{"compound": "interstitial H in non-crystalline Ga-Zn oxide of metal ratio Ga:Zn = 1:1", "system": "EF at CBM, ½H₂ as reference state, 162-atom structure no. 2", "method": "HISS", "remark": "a learned potential made the glass; the activation energy is too high, to judge by measurements", "formation energy of the most stable site plus percolation barrier for migration, charge +1 [eV]": 1.27}
{"compound": "interstitial H in amorphous In-Zn oxide (In:Zn = 2:1)", "system": "168-atom sample no. 7, Fermi level at the conduction band minimum, against ½H2", "method": "HSE06 (relaxed in HSE06)", "remark": "a learned potential made the glass; the activation energy is too high, to judge by measurements", "formation energy of the most stable site plus percolation barrier for migration, charge +1 [eV]": -0.04}
{"compound": "interstitial H in amorphous InGaZnO4 (cooled at 270 K/ps)", "system": "168-atom sample no. 1, Fermi level at the conduction band minimum, against ½H2", "method": "HISS", "remark": "a learned potential made the glass; the activation energy is too high, to judge by measurements", "formation energy of the most stable site plus percolation barrier for migration, charge +1 [eV]": 0.89}
{"compound": "O-vacancy defect in a-In-Ga-Zn-O of metal composition In:Ga:Zn = 3:1:2 (atomic)", "system": "EF at CBM, ½O₂ as reference state, 168-atom structure no. 3", "method": "DFT-r2SCAN", "remark": "a learned potential made the glass; not checked against measurements; corrected for the glass's own relaxation", "formation energy of the most stable site plus percolation barrier for migration, charge +2 [eV]": 3.02}
{"compound": "interstitial H in a non-crystalline In-Ga-Zn mixed oxide (In:Ga:Zn = 2:2:1 by moles of metal)", "system": "EF at CBM, ½H₂ as reference state, 168-atom structure no. 4", "method": "HISS", "remark": "a learned potential made the glass; the activation energy is too high, to judge by measurements", "formation energy of the most stable site plus percolation barrier for migration, charge +1 [eV]": 0.93}
{"compound": "interstitial H in a non-crystalline In-Ga-Zn mixed oxide (In:Ga:Zn = 1:3:2 by moles of metal)", "system": "EF at CBM, ½H₂ as reference state, 168-atom structure no. 7", "method": "HISS", "remark": "a learned potential made the glass; the activation energy is too high, to judge by measurements", "formation energy of the most stable site plus percolation barrier for migration, charge +1 [eV]": 1.17}
{"compound": "hydrogen interstitial (H_i) in amorphous In₂O₃", "system": "EF at CBM, ½H₂ as reference state, 180-atom structure no. 5", "method": "HSE06 (relaxed in HSE06)", "remark": "a learned potential made the glass; the activation energy is too high, to judge by measurements", "formation energy of the most stable site plus percolation barrier for migration, charge +1 [eV]": -0.24}
{"compound": "interstitial H in non-crystalline In-Zn oxide of metal ratio In:Zn = 1:3", "system": "EF at CBM, ½H₂ as reference state, 153-atom structure no. 6", "method": "HISS", "remark": "a learned potential made the glass; the activation energy is too high, to judge by measurements; the highest saddle's energy is only estimated", "formation energy of the most stable site plus percolation barrier for migration, charge +1 [eV]": 0.40}
{"compound": "hydrogen interstitial (H_i) in amorphous Ga₂O₃", "system": "EF at CBM, ½H₂ as reference state, 180-atom structure no. 2", "method": "DD-PBE0", "remark": "a learned potential made the glass; the activation energy is too high, to judge by measurements", "formation energy of the most stable site plus percolation barrier for migration, charge +1 [eV]": 1.73}
{"compound": "interstitial H in non-crystalline In-Zn oxide of metal ratio In:Zn = 1:2", "system": "EF at CBM, ½H₂ as reference state, 156-atom structure no. 2", "method": "HSE06 (relaxed in HSE06)", "remark": "a learned potential made the glass; the activation energy is too high, to judge by measurements; corrected for the glass's own relaxation", "formation energy of the most stable site plus percolation barrier for migration, charge +1 [eV]": -0.03}
{"compound": "interstitial H in a non-crystalline In-Ga-Zn mixed oxide (In:Ga:Zn = 2:1:2 by moles of metal)", "system": "EF at CBM, ½H₂ as reference state, 161-atom structure no. 4", "method": "HSE06 (relaxed in HSE06)", "remark": "a learned potential made the glass; the activation energy is too high, to judge by measurements; corrected for the glass's own relaxation", "formation energy of the most stable site plus percolation barrier for migration, charge +1 [eV]": -0.12}
{"compound": "an O vacancy in amorphous In-Ga-Zn oxide (In:Ga:Zn = 4:1:1)", "system": "174-atom sample no. 4, Fermi level at the conduction band minimum, against ½O2", "method": "DFT-HSE06", "remark": "a learned potential made the glass; not checked against measurements; corrected for the glass's own relaxation", "formation energy of the most stable site plus percolation barrier for migration, charge +2 [eV]": 2.55}
{"compound": "O-vacancy defect in a-In-Ga-Zn-O of metal composition In:Ga:Zn = 2:1:1 (atomic)", "system": "EF at CBM, ½O₂ as reference state, 171-atom structure no. 8", "method": "DFT-r2SCAN", "remark": "a learned potential made the glass; not checked against measurements", "formation energy of the most stable site plus percolation barrier for migration, charge +2 [eV]": 3.14}
{"compound": "an O vacancy in amorphous In-Ga-Zn oxide (In:Ga:Zn = 5:1:6)", "system": "162-atom sample no. 2, Fermi level at the conduction band minimum, against ½O2", "method": "DFT-r2SCAN", "remark": "a learned potential made the glass; not checked against measurements; corrected for the glass's own relaxation", "formation energy of the most stable site plus percolation barrier for migration, charge +2 [eV]": 2.75}
{"compound": "an O vacancy in amorphous In-Ga-Zn oxide (In:Ga:Zn = 2:3:1)", "system": "mean over samples, Fermi level at the conduction band minimum, against ½O2", "method": "DFT-HSE06", "remark": "a learned potential made the glass; not checked against measurements", "formation energy of the most stable site plus percolation barrier for migration, charge +2 [eV]": 3.66}
{"compound": "interstitial H in non-crystalline In-Ga oxide of metal ratio In:Ga = 3:1", "system": "EF at CBM, ½H₂ as reference state, 180-atom structure no. 2", "method": "HSE06 (relaxed in HSE06)", "remark": "a learned potential made the glass; the activation energy is too high, to judge by measurements", "formation energy of the most stable site plus percolation barrier for migration, charge +1 [eV]": -0.09}
{"compound": "O-vacancy defect in a-In-Ga-Zn-O of metal composition In:Ga:Zn = 1:1:2 (atomic)", "system": "EF at CBM, ½O₂ as reference state, 162-atom structure no. 4", "method": "HISS", "remark": "a learned potential made the glass; not checked against measurements; corrected for the glass's own relaxation", "formation energy of the most stable site plus percolation barrier for migration, charge +2 [eV]": 4.72}
{"compound": "V_O in a-Ga-Zn-O (Ga:Zn = 5:1)", "system": "EF at CBM, ½O₂ as reference state, 174-atom structure no. 4", "method": "DD-PBE0", "remark": "a learned potential made the glass; not checked against measurements", "formation energy of the most stable site plus percolation barrier for migration, charge +2 [eV]": 6.49}
{"compound": "interstitial H in a non-crystalline In-Ga-Zn mixed oxide (In:Ga:Zn = 1:3:6 by moles of metal)", "system": "EF at CBM, ½H₂ as reference state, 154-atom structure no. 6", "method": "HSE06 (relaxed in HSE06)", "remark": "a learned potential made the glass; the activation energy is too high, to judge by measurements", "formation energy of the most stable site plus percolation barrier for migration, charge +1 [eV]": 0.47}
{"compound": "interstitial H in a non-crystalline In-Ga-Zn mixed oxide (In:Ga:Zn = 5:1:3 by moles of metal)", "system": "EF at CBM, ½H₂ as reference state, 168-atom structure no. 5", "method": "HISS", "remark": "a learned potential made the glass; the activation energy is too high, to judge by measurements", "formation energy of the most stable site plus percolation barrier for migration, charge +1 [eV]": 0.31}
{"compound": "O-vacancy defect in a-In-Ga-Zn-O of metal composition In:Ga:Zn = 2:1:3 (atomic)", "system": "EF at CBM, ½O₂ as reference state, 162-atom structure no. 2", "method": "DFT-r2SCAN", "remark": "a learned potential made the glass; not checked against measurements; corrected for the glass's own relaxation", "formation energy of the most stable site plus percolation barrier for migration, charge +2 [eV]": 2.45}
{"compound": "interstitial H in a non-crystalline In-Ga-Zn mixed oxide (In:Ga:Zn = 3:1:1 by moles of metal)", "system": "EF at CBM, ½H₂ as reference state, 168-atom structure no. 5", "method": "DFT-r2SCAN", "remark": "a learned potential made the glass; the activation energy is too high, to judge by measurements", "formation energy of the most stable site plus percolation barrier for migration, charge +1 [eV]": -0.03}
{"compound": "an O vacancy in amorphous In-Ga-Zn oxide (In:Ga:Zn = 3:2:1)", "system": "174-atom sample no. 6, Fermi level at the conduction band minimum, against ½O2", "method": "HISS", "remark": "a learned potential made the glass; not checked against measurements; the highest saddle's energy is only estimated", "formation energy of the most stable site plus percolation barrier for migration, charge +2 [eV]": 4.41}
{"compound": "interstitial H in a non-crystalline In-Ga-Zn mixed oxide (In:Ga:Zn = 1:2:1 by moles of metal)", "system": "EF at CBM, ½H₂ as reference state, 171-atom structure no. 1", "method": "HSE06 (relaxed in HSE06)", "remark": "a learned potential made the glass; the activation energy is too high, to judge by measurements", "formation energy of the most stable site plus percolation barrier for migration, charge +1 [eV]": 0.57}